Computed values

When a Si dangling bond (backed by two Ge and one O) near the interface of HfO2/SiO2 on Si0.75Ge0.25(001) strained to Si (0.4 Å into the Si0.75Ge0.25 from interface 4, the lower (001) face of Si0.75Ge0.25 against SiO2, total charge 0, reaction: among the atoms of Si• + H2S, a step that breaks Hf-S and forms Si-S and Hf-H) is calculated with DFT-HSE06 (remark: one path at one site in one model; a more direct path may be much lower; not checked against measurements), the energy of the transition state relative to the neutral dangling bond alone and H2S in the gas is 0.31 eV.